DFT results

r²SCAN+rVV10 gives CuLaBaSe₃ [Pnma, #62] a quadrupole coupling size (La) of 16.4 MHz, a highest NQR line (La) of 3.30 MHz, a field gradient Vzz (Cu) of 2.72 ×10²¹ V/m², a field gradient's asymmetry (Cu) of 0.05, a quadrupole coupling size (Cu) of 14.4 MHz and a highest NQR line (Cu) of 7.22 MHz.
r2SCAN meta-GGA gives Ge₃Sb₄O₁₂ [I4̄3d, #220] a quadrupole coupling size (Sb) of 482 MHz, a highest NQR line (Sb) of 145 MHz, a field gradient Vzz (O) of 11.2 ×10²¹ V/m², a field gradient's asymmetry (O) of 0.58, a quadrupole coupling size (O) of 6.92 MHz and a highest NQR line (O) of 1.96 MHz.
r2SCAN meta-GGA predicts that MgGeWO₆ [P3̄1c, #163] has a quadrupole coupling size (O) of 2.72 MHz and a highest NQR line (O) of 0.740 MHz.
r2SCAN meta-GGA predicts that AlAu₂Sc₂ [P4/mbm, #127] has a quadrupole coupling size (Al) of 5.81 MHz and a highest NQR line (Al) of 1.74 MHz.
r2SCAN meta-GGA gives CaNi6B4 [P-3m1] a quadrupole coupling size (Ni) of 6.76 MHz and a highest NQR line (Ni) of 3.67 MHz.
r2SCAN meta-GGA predicts that Zn₂NiCa₂ [Ibam, #72] has a quadrupole coupling size (Ni) of 13.2 MHz, a highest NQR line (Ni) of 6.61 MHz, a field gradient Vzz (Zn) of 6.56 ×10²¹ V/m², a field gradient's asymmetry (Zn) of 0.70, a quadrupole coupling size (Zn) of 19.4 MHz and a highest NQR line (Zn) of 5.38 MHz.
r2SCAN meta-GGA predicts that Ca2Pd4Zn5 [Fmmm] has a quadrupole coupling size (Pd) of 24.2 MHz and a highest NQR line (Pd) of 6.61 MHz.
r2SCAN meta-GGA predicts that BaThV2O8 [P-3m1] has a quadrupole coupling size (Th) of 4729 MHz, a highest NQR line (Th) of 1419 MHz, a field gradient Vzz (V) of -0.97 ×10²¹ V/m², a field gradient's asymmetry (V) of 0.00, a quadrupole coupling size (V) of 1.22 MHz and a highest NQR line (V) of 0.261 MHz.
r²SCAN+rVV10 gives ULiRbTe₃ [Cmcm, #63] a quadrupole coupling size (Li) of 0.033 MHz and a highest NQR line (Li) of 0.019 MHz.
r2SCAN meta-GGA gives VMnLa₂S₆ [P2₁/c, #14] a quadrupole coupling size (Mn) of 6.95 MHz, a highest NQR line (Mn) of 1.91 MHz, a field gradient Vzz (V) of -3.36 ×10²¹ V/m², a field gradient's asymmetry (V) of 0.70, a quadrupole coupling size (V) of 4.23 MHz and a highest NQR line (V) of 0.859 MHz.
r2SCAN meta-GGA gives Mo₂La₂Si₂C [C2/m, #12] a quadrupole coupling size (Mo) of 4.28 MHz, a highest NQR line (Mo) of 1.16 MHz, a field gradient Vzz (Si) of 3.39 ×10²¹ V/m², a field gradient's asymmetry (Si) of 0.10, a field gradient Vzz (C) of -2.96 ×10²¹ V/m² and a field gradient's asymmetry (C) of 0.55.
r2SCAN meta-GGA gives Cu₂LaGeP [P4/nmm, #129] a quadrupole coupling size (Ge) of 67.9 MHz, a highest NQR line (Ge) of 11.3 MHz, a field gradient Vzz (P) of 1.68 ×10²¹ V/m² and a field gradient's asymmetry (P) of 0.00.
r²SCAN+rVV10 predicts that C6H11NO [C2/c] has a quadrupole coupling size (N) of 3.44 MHz and a highest NQR line (N) of 2.95 MHz.
r²SCAN+rVV10 gives ZrHf₂S₆ [C2/m, #12] a quadrupole coupling size (Zr) of 2.79 MHz and a highest NQR line (Zr) of 0.825 MHz.
r²SCAN+rVV10 gives CrIn₂BiS₆ [P2₁/m, #11] a quadrupole coupling size (Cr) of 17.9 MHz and a highest NQR line (Cr) of 8.96 MHz.
r2SCAN meta-GGA gives NaHF₂ (sodium bifluoride) [Pnnm, #58] a quadrupole coupling size (H) of 0.056 MHz, a highest NQR line (H) of 0.043 MHz, a field gradient Vzz (F) of 10.1 ×10²¹ V/m² and a field gradient's asymmetry (F) of 0.05.
r2SCAN meta-GGA gives Ag₅MgCa₂ [I4/mmm, #139] a quadrupole coupling size (Mg) of 0.898 MHz and a highest NQR line (Mg) of 0.269 MHz.
r2SCAN meta-GGA gives Al₆GaZn₈ [P3̄, #147] a quadrupole coupling size (Al) of 4.18 MHz and a highest NQR line (Al) of 1.18 MHz.
r2SCAN meta-GGA predicts that AgCdAsO4 [Fdd2] has a quadrupole coupling size (As) of 23.1 MHz and a highest NQR line (As) of 11.6 MHz.
r2SCAN meta-GGA gives Mg2Ga5Al2 [P-1] a quadrupole coupling size (Al) of 2.77 MHz and a highest NQR line (Al) of 0.739 MHz.
r²SCAN+rVV10 gives ErSCl [Pmmn, #59] a quadrupole coupling size (Cl) of 7.44 MHz and a highest NQR line (Cl) of 3.96 MHz.
r2SCAN meta-GGA gives InZnON [Pmc2₁, #26] a quadrupole coupling size (In) of 204 MHz, a highest NQR line (In) of 32.7 MHz, a field gradient Vzz (O) of 2.08 ×10²¹ V/m², a field gradient's asymmetry (O) of 0.93, a quadrupole coupling size (O) of 1.29 MHz and a highest NQR line (O) of 0.344 MHz.
r²SCAN+U predicts that CuCaBaF₆ [Imma, #74] has a quadrupole coupling size (Ca) of 3.38 MHz, a highest NQR line (Ca) of 0.656 MHz, a field gradient Vzz (Cu) of -26.3 ×10²¹ V/m², a field gradient's asymmetry (Cu) of 0.01, a quadrupole coupling size (Cu) of 140 MHz and a highest NQR line (Cu) of 69.9 MHz.
r2SCAN meta-GGA predicts that GaRhNiTi [I4̄m2, #119] has a quadrupole coupling size (Ni) of 13.8 MHz, a highest NQR line (Ni) of 6.90 MHz, a field gradient Vzz (Rh) of -3.44 ×10²¹ V/m², a field gradient's asymmetry (Rh) of 0.00, a field gradient Vzz (Ga) of 1.35 ×10²¹ V/m² and a field gradient's asymmetry (Ga) of 0.00.
r2SCAN meta-GGA gives Ga₂Ru₃Mn [Cmmm, #65] a quadrupole coupling size (Ga) of 3.90 MHz and a highest NQR line (Ga) of 1.98 MHz.
r²SCAN+U predicts that MnB₂S₄O₁₆ [P2₁/c, #14] has a quadrupole coupling size (B) of 0.362 MHz and a highest NQR line (B) of 0.187 MHz.
r2SCAN meta-GGA predicts that RhMnSrP₂ [I4̄m2, #119] has a quadrupole coupling size (Mn) of 12.6 MHz, a highest NQR line (Mn) of 3.76 MHz, a field gradient Vzz (Rh) of 4.26 ×10²¹ V/m², a field gradient's asymmetry (Rh) of 0.46, a field gradient Vzz (P) of -3.63 ×10²¹ V/m² and a field gradient's asymmetry (P) of 0.88.
r2SCAN meta-GGA predicts that Al₇Ag₂Ca₂Sr [R3̄m, #166] has a quadrupole coupling size (Ca) of 0.087 MHz, a highest NQR line (Ca) of 0.019 MHz, a field gradient Vzz (Ag) of -4.42 ×10²¹ V/m² and a field gradient's asymmetry (Ag) of 0.00.
r2SCAN meta-GGA predicts that BiZnSr₂N [P4/mmm, #123] has a quadrupole coupling size (Zn) of 42.4 MHz, a highest NQR line (Zn) of 12.7 MHz, a field gradient Vzz (Bi) of 8.52 ×10²¹ V/m², a field gradient's asymmetry (Bi) of 0.00, a quadrupole coupling size (Bi) of 86.9 MHz and a highest NQR line (Bi) of 14.5 MHz.
r2SCAN meta-GGA gives TaCuSe₃ [Pnma, #62] a quadrupole coupling size (Ta) of 873 MHz and a highest NQR line (Ta) of 187 MHz.
r2SCAN meta-GGA gives InBaGe [P6₃/mmc, #194] a quadrupole coupling size (Ge) of 11.7 MHz and a highest NQR line (Ge) of 1.96 MHz.
r2SCAN meta-GGA gives Hf2ZrZn3 [P4/mmm] a quadrupole coupling size (Zr) of 2.52 MHz and a highest NQR line (Zr) of 0.756 MHz.